Within r2SCAN+rVV10, the reaction Ga* + 3 F* + HBr(g) → GaF2Br(g) + HF(g) at the added Ga atom (originally bonded to 6 F) on GaF$_{3}$(01$\bar{1}$2) plus one GaF$_{3}$ unit (2.01 nm² surface cell) (remark: this method missed its lab check on which materials etch) is found to have an overall reaction energy per atom removed of 2.43 eV.

Within ωB97M-V//r2SCAN+rVV10, the etch reaction SnF4(s) + 2 HBr(g) → SnF2Br2(g) + 2 HF(g) of bulk SnF4 (space group I4/mmm) (remark: only r2SCAN+rVV10 has a lab check's verdict) is found to have an overall reaction energy per atom removed of 0.76 eV.

The reaction Hf* + 4 F* + 2 SiCl4(g) → Hf vacancy + HfF2Cl2(g) + 2 SiFCl3(g) at a top Hf atom (originally bonded to 6 F) on HfF$_{4}$ ($\bar{1}$11) surface (1.78 nm² surface cell) was studied in rev-vdW-DF2//r2SCAN+rVV10 (remark: r2SCAN+rVV10 missed its lab check on which materials etch), where its overall reaction energy per atom removed equals 1.81 eV.

The reaction Hf* + 4 F* + HCl(g) → Hf vacancy + HfF3Cl(g) + HF(g) at a top Hf atom (originally bonded to 6 F) on HfF$_{4}$ ($\bar{1}$11) surface (1.78 nm² surface cell) was studied in r2SCAN+rVV10 (remark: this method missed its lab check on which materials etch), where its overall reaction energy per atom removed equals 3.14 eV.

The reaction Mn* + 2 Cl* + HCOOH(g) → Mn vacancy + MnCl(HCOO)(g) + HCl(g) at a top Mn atom (originally bonded to 5 Cl) on MnCl2(10-14) (1.58 nm² cell) was studied in RPBE//r2SCAN+rVV10 (remark: r2SCAN+rVV10 missed its lab check on which materials etch), where its overall reaction energy per atom removed equals 1.41 eV.

The etch reaction ZnCl2(s) + SMe2(g) → ZnCl2(SMe2)(g) of crystalline ZnCl$_{2}$ (space group Pna21) was studied in ωB97M-V//r2SCAN+rVV10 (remark: only r2SCAN+rVV10 has a lab check's verdict), where its overall reaction energy per atom removed equals 0.79 eV.

The etch reaction AlF3(s) + 3 Hdmae(g) → Al(dmae)3(g) + 3 HF(g) (dmae = 2-dimethylaminoethoxide) of bulk AlF3 (space group R-3c) was studied in RPBE//r2SCAN+rVV10 (remark: only r2SCAN+rVV10 has a lab check's verdict), where its overall reaction energy per atom removed equals 2.77 eV.

Within ωB97M-V//r2SCAN+rVV10, the reaction Sn* + 4 F* + 3 Htfac(g) → Sn vacancy + SnF(tfac)3(g) + 3 HF(g) (tfac = trifluoroacetylacetonate) at a top Sn atom (originally bonded to 5 O and 1 F) on fluorinated rutile SnO2(110), with 9.3 F per nm² (1.29 nm² cell) (remark: r2SCAN+rVV10 missed its lab check on which materials etch; sensitive to the slab's thickness) is found to have an overall reaction energy per atom removed of 5.42 eV.